## orthorhombic AgCoF4 (Cmmm), (010) face, 7.2 Å film
r2SCAN+rVV10 results
remark: not the ground state
largest on-site spin moment: 3.136 Bohr magnetons

## rhombohedral S2SeY4 (R-3m), substitutional Br impurity at the S site, 1 in 8
HSE06 results
energy of substitution: 2.52 eV

## rhombohedral Ca4Pt3 (R-3m), (10-11) face, 8.3 Å film
r2SCAN+SOC results
DOS within ~0.2 eV of E_F: 0.542 states/eV per atom

## Hf2Pt3Se5Te5 (Cm), As substituting for Se (site 1 of 5), 1 in 10
r²SCAN results
DOS within ~0.4 eV of E_F: 0.165 states/eV per atom

## tetragonal Al3Cu8GaY2 (P-4m2)
r²SCAN results
crystal density: 6.754 g/cm3
mean distance to the closest neighbouring atom: 2.502 angstrom
unit-cell edge length a: 6.361 angstrom
cell length c: 5.085 angstrom
average nearest-neighbor distance around Al (CN = 10): 2.616 angstrom
average nearest-neighbor distance around Ga (CN = 10): 2.630 angstrom

## orthorhombic CuPd2Zr (Pmmn)
r2SCAN+rVV10 results
DOS within ~0.2 eV of E_F: 0.382 states/eV per atom

## La2Au (Pnma)
SG4 results
remark: doubtful: it includes the strain energy of another functional's geometry
ΔH_f: -0.51 eV atom⁻¹

## cubic CoGa2Ru (Fm-3m), (110) face, 6.2 Å film
HSE06 results
computed energy band gap: 0.00 eV

## NbRu2Al (Fm-3m), Co substituting for Al, 1 in 8
PBEsol results
DOS within ~0.4 eV of E_F: 0.342 states/eV per atom
spin polarization ratio near the Fermi energy: -13.31 %
total spin magnetic moment of the cell: 2.809 Bohr magnetons
largest on-site spin moment: 1.913 Bohr magnetons

## Pd4Zn2GaSn (P4/mmm), neutral Ga-on-Zn antisite (14-fold site), 32-atom cell, from the pure elements
r2SCAN+SOC results
defect formation enthalpy ΔH_f: 0.25 eV

## Ruddlesden-Popper Al2O7Sm2Sr
PBEsol results
largest on-site spin moment: 4.953 Bohr magnetons

## orthorhombic Mn2O8WZr (Cmmm)
PBEsol+SOC results
remark: not the ground state
magnetization M: 0.67 Bohr magnetons per atom

## YBiO4 (P2/c), (001) surface, 10.9 Å film
r²SCAN results
ionisation energy: 7.58 eV

## tetragonal Ge2Pt4Sr (P4_2/mnm), neutral Ge monovacancy, 28-atom cell
r²SCAN results
DOS within ~0.4 eV of E_F: 0.376 states/eV per atom

## Ir2Cu3Al5 (C2/m)
r²SCAN results
unit-cell edge length a: 11.93 angstrom
lattice parameter b: 4.108 angstrom
cell length c: 7.020 angstrom
crystal density: 8.258 g/cm3
mean distance to the closest neighbouring atom: 2.490 angstrom
∠(a, c) of the conventional cell: 123.9 °

## TiNbMn4 (P-3m1)
HISS results
remark: doubtful: the cells may be in different spin or electronic states, so their differences needn't come from the stated change
DOS within ~0.4 eV of E_F: 0.619 states/eV per atom